Calculated properties

When MnGaSi in I4/mmm, tetragonal is calculated with r2SCAN+rVV10, the V/N is 13.1 A^3/atom.
We ran r2SCAN+rVV10 on Sc<sub>2</sub>Nb<sub>2</sub>BiAs in Cmcm, orthorhombic and found that its calculated band gap is 0.00 eV.
We ran v2-sregTM on a neutral Ir-on-Ti antisite in TiIrAl3 in Pm-3m (30-atom cell) and found that its density of states within about 0.4 eV of the Fermi energy is 0.637 states/eV per atom, its electron spin polarization in an energy window around E<sub>F</sub> is 8.78 %, its cell spin magnetic moment is 2.657 μ_B and its maximum atom-resolved spin moment is 0.583 μ_B.
When the Ti<sub>5</sub>Fe<sub>4</sub>Ga(101) surface in P4/mmm, tetragonal (11.5 Å film) is calculated with r2SCAN, the work function is 3.80 eV.
We ran r2SCAN+rVV10 on a neutral Co antisite on the Ni site in Co<sub>4</sub>NiCu in P-6, hexagonal (36-atom cell, from the pure elements) and found that its E<sub>f</sub> is -0.05 eV.
We ran HSE06 on the Ta<sub>2</sub>SnO<sub>6</sub>(010) surface in C2/m, monoclinic (7.7 Å film) and found that its electron affinity (EA) is 2.55 eV.
When Mg2La3Ag in P4/mmm is calculated with SG4, the density of states within about 0.2 eV of the Fermi energy is 1.028 states/eV per atom.
We ran r2SCAN on the LaYBi<sub>2</sub>(11-20) surface in R-3m, rhombohedral (9.1 Å film) and found that its average nearest-neighbor distance ⟨d<sub>NN</sub>⟩ is 3.131 Å, its geometric slab thickness excluding atomic radii is 7.171 Å and its min. internuclear distance is 3.033 Å.
We ran HSE06 on In substituting for Zn (site 4 of 4) in Cd<sub>4</sub>Zn<sub>4</sub>Se<sub>7</sub>Te in Pm, monoclinic (1 in 8) and found that its calculated energy separation between the highest filled and lowest empty states is 0.000 eV.
We ran TM on In substituting for Ga (site 1 of 3) in Sr2Pd3AuGa4 in P-4m2 (1 in 16) and found that its density of states within about 0.4 eV of the Fermi energy is 0.507 states/eV per atom.
When Cd substituting for Sc in Sc3GaO6 in R-3 (1 in 12) is calculated with TM, the cell spin magnetic moment is 1 μ_B and the maximum atom-resolved spin moment is 0.222 μ_B.
We ran r2SCAN+D4 on Cd<sub>2</sub>ZnTe<sub>3</sub> in C2, monoclinic and found that its E<sub>f</sub> is -0.54 eV/atom.